DFT results

| Crystal | Space group | Method | Remark | Result |
|---|---|---|---|---|
| Na2LiCrH6 | Fm-3m | DFT-r2SCAN | - | highest spin moment in any atom-centred sphere 2.10 μ_B |
| Au4In2SnSb | Fmmm | DFT-r2SCAN | metallic, and in good metals electrons carry most of the heat | Pugh's ratio B/G 5.58; longitudinal speed of sound 2.93 km/s; transverse sound velocity 1.12 km/s; average sound velocity 1.26 km/s; Debye temperature 133 K; minimum lattice thermal conductivity 0.36 W/m·K |
| Cd2GeS4 | I-42m | r2SCAN+rVV10 shifted to the HSE06 gap | - | direct absorption onset at α = 1 μm⁻¹ 3.29 eV; calculated absorption onset energy minus bandgap 0.18 eV; direct absorption onset at α = 10 μm⁻¹ 4.00 eV; absorption coefficient at 589 nm from direct transitions 0.00 per μm; theoretical maximum power conversion efficiency of a 0.5 μm thick solar cell from direct absorption 2.2 % |
| PbPrO2Cl | P21/m | DFT-HSE06 | 4f levels left out | calculated Eg (direct) 4.30 eV; calculated electronic band gap Eg with SOC included 3.96 eV; calculated direct gap Eg,dir with spin-orbit coupling included 4.18 eV |
| Ti4CSb | C2/c | DFT-r2SCAN | - | plasma frequency 1.92 eV; rms electron group velocity at EF 1.82 ×10⁵ m/s; product of electrical resistivity ρ and carrier mean free path λ 25.5 ×10⁻¹⁶ Ω m²; minimum unscreened plasma frequency 1.67 eV; maximum Drude plasma frequency 2.21 eV; ρλ product along the best axis 20.1 ×10⁻¹⁶ Ω m² |
| Mn3Ti3Sb2O16 | P1 | r2SCAN+U | - | valence-band effective DOS at 300 K 2.3e+20 per cm³; E(VB) − E(VB−1) in the spin channel of the valence-band maximum 0.02 eV; energy spacing ΔE between the α- and β-spin valence-band tops 1.41 eV |
| gillespite (BaFeSi4O10) | - | r2SCAN+U | - | net spin moment 0.2 μB per atom |
| ordered Cs0.4Rb0.6Cl | C2/m | r2SCAN+rVV10 | - | nearest-neighbour Rb–Cl distance 3.10 Å; nearest-neighbour Cs–Cl distance 3.50 Å |
| PdPt12Sn3 | P4/mmm | DFT-r2SCAN | - | Pd-4d N(EF) per eV per Pd atom 1.57; Pt-5d N(EF) per eV per Pt atom 0.91; Sn-5s N(EF) per eV per Sn atom 0.15; Sn-5p N(EF) per eV per Sn atom 0.19 |
| ErFe2B2 | I4/mmm | DFT-r2SCAN | - | plasma frequency 4.25 eV; rms electron group velocity at EF 5.19 ×10⁵ m/s; product of electrical resistivity ρ and carrier mean free path λ 15.3 ×10⁻¹⁶ Ω m²; minimum unscreened plasma frequency 3.86 eV; maximum Drude plasma frequency 4.94 eV; ρλ product along the best axis 13.1 ×10⁻¹⁶ Ω m² |
| Zr5SnP2 | I4/mcm | DFT-r2SCAN | - | ⟨V_Bader⟩(Zr) 16.9 Å^3; ⟨V_Bader⟩(Sn) 30.8 Å^3; ⟨V_Bader⟩(P) 21.2 Å^3 |
| Li4Nd3Ge4 | Immm | DFT-r2SCAN | - | color coordinate L* 72; CIELAB a* 2; CIELAB b* (+ yellow, − blue) 0.00; C*ab 2 |
| La3Ni2Zn9 | Immm | DFT-r2SCAN | - | spectral reflectance R(λ) at 450 nm 59 %; spectral reflectance R(λ) at 550 nm 59 %; spectral reflectance R(λ) at 633 nm 60 %; spectral reflectance R(λ) at 650 nm 59 % |
| BiPaO4 | I41/amd | DFT-r2SCAN | - | ∂Eg/∂p -1.2 meV/GPa; calculated hydrostatic deformation potential of the gap (dE_g/dlnV) 0.24 eV; calculated dE_g^dir/d ln V -0.47 eV; hydrostatic bulk modulus 196 GPa |
| ordered NpBr0.5Cl2.5 | Pm | r2SCAN+U | - | energy above the convex hull 3 meV per atom; crystallographic density Dx 5.67 g/cc |
| YMg2Sn2 | Cmcm | DFT-r2SCAN | - | electric field gradient Vzz at Y 0.80 ×10²¹ V/m²; asymmetry parameter η of the Y EFG tensor 0.05 |